First-principles data

r²SCAN+rVV10 predicts that GdNaTe4 in P4/nbm, #125 has a Te–Te nearest-neighbor distance of 2.79 Å, a nearest-neighbour Gd–Te distance of 3.22 Å and a nearest-neighbour Na–Te distance of 3.35 Å.
DFT-r2SCAN gives SrBaLi2AsP in P3m1, #156 a nearest-neighbour Li–As distance of 2.60 Å, a nearest-neighbour Li–P distance of 2.60 Å, a nearest-neighbour Li–Sr distance of 3.21 Å and a nearest-neighbour Ba–P distance of 3.41 Å.
r²SCAN+U predicts that FeMg3O4 in Fmmm, #69 has a nearest-neighbour Mg–O distance of 2.07 Å and a nearest-neighbour Fe–O distance of 2.12 Å.
r²SCAN+U gives CrSO4 in Cmcm, #63 a nearest-neighbour S–O distance of 1.47 Å and a nearest-neighbour Cr–O distance of 2.01 Å.